{"formula": "tetragonal Nb4Ru4C3N", "sg": "I4mm, no. 107", "xc": "GAM", "remark": "doubtful: the cell and its end members may not have kept one structure", "alloy formation enthalpy from the P4/nmm parent compounds NbRuN and NbRuC [meV atom⁻¹]": 0.458}